First-principles data

Zr<sub>2</sub>W<sub>3</sub>B<sub>3</sub> (P2<sub>1</sub>/m)
functional: r2SCAN
crystal density: 12.11 g/cc
formation energy with respect to competing phases: 83 meV/atom
cohesion energy: 7.27 eV atom⁻¹
density of states at the Fermi level: 0.28 per eV per atom

ScInN (P4/nmm)
functional: r2SCAN
crystal density: 5.87 g/cc
cohesion energy: 5.17 eV atom⁻¹
density of states at the Fermi level: 0.16 per eV per atom

MnSnVO<sub>6</sub> (Pbcn)
functional: r2SCAN+U+rVV10
crystal density: 5.61 g/cc
formation energy with respect to competing phases: 55 meV/atom
density of states at the Fermi level: 0.05 per eV per atom

Ba<sub>4</sub>Ag<sub>2</sub>PbBi<sub>2</sub>Po<sub>2</sub>Te<sub>4</sub> (R-3m)
functional: r2SCAN+rVV10
crystal density: 6.66 g/cc
formation energy with respect to competing phases: 96 meV/atom
cohesion energy: 3.65 eV atom⁻¹
density of states at the Fermi level: 0.06 per eV per atom

Ta<sub>3</sub>Mo<sub>2</sub>C<sub>3</sub> (I4/mmm), spin polarisation off
functional: r2SCAN
crystal density: 12.93 g/cc
cohesion energy: 7.80 eV atom⁻¹
density of states at the Fermi level: 0.219 per eV per atom

LuMoGe (P-62m)
functional: r2SCAN
crystal density: 10.08 g/cc
formation energy with respect to competing phases: 200 meV/atom
cohesion energy: 5.01 eV atom⁻¹
density of states at the Fermi level: 0.40 per eV per atom

Nb<sub>4</sub>Si (P2<sub>1</sub>/m)
functional: r2SCAN
crystal density: 7.71 g/cc
formation energy with respect to competing phases: 4 meV/atom
cohesion energy: 6.47 eV atom⁻¹
density of states at the Fermi level: 0.65 per eV per atom
experiment: Nb4Si (hexagonal): density = 8.01 g/cm³ (theoretical density)

Hf<sub>4</sub>S<sub>5</sub> (Pca2<sub>1</sub>)
functional: r2SCAN+rVV10
crystal density: 8.85 g/cc
formation energy with respect to competing phases: 44 meV/atom
cohesion energy: 6.40 eV atom⁻¹
density of states at the Fermi level: 0.15 per eV per atom